Computed values

- orthorhombic Ba2MgGa4Al3 (C222), Pb substituting for Ga (Pb_Ga) (site 3 of 3), on 1 of 12 sublattice sites: HSE06 hybrid DFT near-Fermi-level density of states (DOS, window half-width ≈ 0.4 eV) 0.235 states/eV per atom
- CaAg2Ga2 (I4/mmm), Sn substituting for Ga, 1 in 18: r2SCAN meta-GGA near-Fermi-level density of states (DOS, window half-width ≈ 0.4 eV) 0.461 states/eV per atom
- tetragonal TiGa2 (I4_1/amd): r2SCAN meta-GGA near-Fermi-level density of states (DOS, window half-width ≈ 0.4 eV) 0.382 states/eV per atom
- BaNb5O8 (P4/m), neutral Nb interstitial, 28-atom cell: HSE12s near-Fermi-level density of states (DOS, window half-width ≈ 0.4 eV) 0.153 states/eV per atom
- tetragonal Mg4YPt5 (P4/mmm), neutral Pt-on-Mg antisite (Pt_Mg) (10-fold site), 40-atom supercell: vdW-DF2 near-Fermi-level density of states (DOS, window half-width ≈ 0.4 eV) 0.341 states/eV per atom
- IrRhSn (Pnma): DFT-LDA near-Fermi-level density of states (DOS, window half-width ≈ 0.4 eV) 0.672 states/eV per atom
- Y6Cu6In2Ge (C2/m): DFT (PBEsol) near-Fermi-level density of states (DOS, window half-width ≈ 0.4 eV) 0.702 states/eV per atom, ΔE_mix vs. Cmmm Y2Cu2Ge and Cmmm Y2Cu2In 7.672 meV atom⁻¹
- tetragonal FePtPdCu (I-4m2), neutral Pd vacancy (V_Pd), 32-atom supercell: mBEEF near-Fermi-level density of states (DOS, window half-width ≈ 0.4 eV) 0.465 states/eV per atom, degree of spin polarisation around EF -42.45 %, total spin moment ms of the cell 31.76 μ_B, maximum site-projected spin moment 3.455 μ_B
- tetragonal Zr2MnZn (P4/mmm): r2SCAN-L near-Fermi-level density of states (DOS, window half-width ≈ 0.4 eV) 0.902 states/eV per atom
- Y3AuAl3Si2 (P31m), neutral Au-on-Y antisite, 54-atom cell: rev-vdW-DF2 near-Fermi-level density of states (DOS, window half-width ≈ 0.4 eV) 0.451 states/eV per atom
- monoclinic Sc8As4S3 (C2/m), In substituting for Sc (In_Sc) (next to 3 As and 2 S), with 12.5% indium: WC near-Fermi-level density of states (DOS, window half-width ≈ 0.4 eV) 0.381 states/eV per atom
- TaMoN (P4/nmm): AM05 near-Fermi-level density of states (DOS, window half-width ≈ 0.4 eV) 0.287 states/eV per atom
- W2Mo2Ru10AgIr (Imm2): BEEF-vdW near-Fermi-level density of states (DOS, window half-width ≈ 0.4 eV) 0.778 states/eV per atom
- hexagonal RuCo3 (P-6m2): r2SCAN+rVV10 near-Fermi-level density of states (DOS, window half-width ≈ 0.4 eV) 0.984 states/eV per atom, degree of spin polarisation around EF -31.15 %, maximum site-projected spin moment 1.923 μ_B
- rhombohedral La4Ni3Pb4 (R3): HSE06 hybrid DFT near-Fermi-level density of states (DOS, window half-width ≈ 0.4 eV) 0.511 states/eV per atom
- TaPd (P4/nmm), W substituting for Pd, 25% W: r2SCAN+SOC near-Fermi-level density of states (DOS, window half-width ≈ 0.4 eV) 0.689 states/eV per atom
- trigonal Sc3Sb2S (P-3m1), neutral S vacancy (V_S), 24-atom supercell: AM05 near-Fermi-level density of states (DOS, window half-width ≈ 0.4 eV) 0.431 states/eV per atom
- rhombohedral Mg2FeCo3 (R-3m), neutral Co-on-Fe antisite (Co_Fe), 24-atom supercell: DFT (PBEsol) near-Fermi-level density of states (DOS, window half-width ≈ 0.4 eV) 1.086 states/eV per atom, degree of spin polarisation around EF -43.46 %, total spin moment ms of the cell 22.32 μ_B, maximum site-projected spin moment 2.241 μ_B
- cubic Pd15WAl32 (Im-3m): vdW-DF3-opt1 (remark: doubtful) near-Fermi-level density of states (DOS, window half-width ≈ 0.4 eV) 0.378 states/eV per atom
- Heusler TiCu2Al: EV93 near-Fermi-level density of states (DOS, window half-width ≈ 0.4 eV) 0.455 states/eV per atom
- trigonal Hf8C3N3S2 (P-3m1), neutral Hf vacancy (V_Hf) (next to 6 N), 48-atom supercell: DFT (PBEsol) near-Fermi-level density of states (DOS, window half-width ≈ 0.4 eV) 0.249 states/eV per atom
- monoclinic Ta2NbW2Mo4 (C2/m): DFT (PBEsol) near-Fermi-level density of states (DOS, window half-width ≈ 0.4 eV) 0.480 states/eV per atom
- tetragonal Y2Zn4GaAl3 (P-4m2): HSE06 hybrid DFT near-Fermi-level density of states (DOS, window half-width ≈ 0.4 eV) 0.203 states/eV per atom
- tetragonal YZrGe (I4/mmm): DFT (PBEsol) near-Fermi-level density of states (DOS, window half-width ≈ 0.4 eV) 0.993 states/eV per atom